DFT results

Y2Nb2C3 (C2/m), (101) surface; DFT-r2SCAN; work function 3.07 eV